Simulation summary

Sn2Si5 (P1), Al substituting for Si (site 10 of 10), 1 in 20 by DFT-PBEsol → substitution energy 0.3 eV
Pt5Al3 (Pbam), As substituting for Al (next to 2 Al and 10 Pt), 1 in 12 by AM05 (remark: doubtful: it includes the strain energy of another functional's geometry) → substitution energy 2.8 eV
Ni2In3 intermetallic (P-3m1), Au on the Ni site, substitution level 1/12 by MACE-MPA-0 (machine-learned potential) → substitution energy 0.3 eV
magnesium heptaboride (C2/m), Te on the Mg site (12-fold site), substitution level 1/8 by rMS-RPBEl (remark: doubtful: it includes the strain energy of another functional's geometry) → substitution energy 7.6 eV